DFT results

zirconium trialuminide (ZrAl3) (C2/m), Ga replacing Al (site 3 of 3), 1 in every 24 substituted / DFT-r2SCAN / unit-cell parameter a: 5.645 Å / unit-cell edge length b: 5.647 Å / unit cell dimension c: 9.081 Å / mean distance between the dopant and its 12 nearest neighbours: 2.905 Å / ΔV_atom/V_atom: -0.011 %
TaMoS4 (P-6m2) / PBE+D3(BJ) / unit-cell parameter a: 3.230 Å / unit cell dimension c: 11.99 Å
wurtzite indium arsenide (P63mc) / DFT-r2SCAN / unit-cell parameter a: 4.311 Å / unit cell dimension c: 7.083 Å / D_calc: 5.527 g cm⁻³ / mean nearest-neighbour (NN) spacing: 2.643 Å / minimum nearest-neighbour distance: 2.643 Å [experiment: a = 4.274 Å (wurtzite); InAs (F-43m): density 5.5 g/cm³ (solid at its melting point)]
TaMoSSe3 (P3m1), P replacing S, 1 in every 4 substituted / r²SCAN+D3(BJ) / unit-cell parameter a: 3.353 Å / unit cell dimension c: 12.75 Å / mean distance between the dopant and its 3 nearest neighbours: 2.431 Å / ΔV_atom/V_atom: 0.269 %
TaNbC2 (P-6m2), P replacing C (next to 3 Nb and 3 Ta), biaxial ε∥ = +1.5% on (0001), 6.25% P / DFT-PBE / unit-cell parameter a: 3.101 Å / unit cell dimension c: 11.57 Å / mean distance between the dopant and its 6 nearest neighbours: 2.439 Å / ΔV_atom/V_atom: 1.218 %
CoPt3O6 (Cmmm) / DFT-PBEsol (remark: not the ground state) / unit-cell parameter a: 6.992 Å / unit-cell edge length b: 9.870 Å / unit cell dimension c: 3.189 Å
Ga2AlInO6 (R3), Zn replacing Ga (site 1 of 2), 1 in every 8 substituted / DFT-PBE / unit-cell parameter a: 5.155 Å / unit cell dimension c: 13.68 Å / mean distance between the dopant and its 6 nearest neighbours: 2.121 Å / ΔV_atom/V_atom: 0.715 %
IrNiSi2 (Pmm2) / DFT-PBEsol / unit-cell parameter a: 2.906 Å / unit-cell edge length b: 3.470 Å / unit cell dimension c: 4.933 Å
GaAlAs2 (Cm) / DFT-r2SCAN / unit-cell parameter a: 14.89 Å / unit-cell edge length b: 4.004 Å / unit cell dimension c: 6.924 Å
MoGeSi (I4mm) / DFT-PBEsol / unit-cell parameter a: 3.246 Å / unit cell dimension c: 8.012 Å
NiCu4Al5 (Cm) / DFT-PBE / unit-cell parameter a: 12.04 Å / unit-cell edge length b: 4.078 Å / unit cell dimension c: 6.840 Å / D_calc: 5.365 g cm⁻³ / mean nearest-neighbour (NN) spacing: 2.451 Å / ∠(a, c) of the conventional cell: 124.4 °
TiNbGe4 (F222) / DFT-r2SCAN / unit-cell parameter a: 5.015 Å / unit-cell edge length b: 8.674 Å / unit cell dimension c: 8.821 Å
Mg2GaAl3O8 (R-3m) / DFT-r2SCAN / unit-cell parameter a: 5.742 Å / unit cell dimension c: 14.22 Å
Mg2Zn2SiGeS8 (C2/m) / DFT-r2SCAN / unit-cell parameter a: 12.54 Å / unit-cell edge length b: 7.249 Å / unit cell dimension c: 7.226 Å
SrIr2 (Fd-3m) / DFT-PBE / unit-cell parameter a: 7.751 Å [experiment: a = 7.7 Å (C15)]
InAlAsP (P3m1) / DFT-r2SCAN / unit-cell parameter a: 4.085 Å / unit cell dimension c: 6.713 Å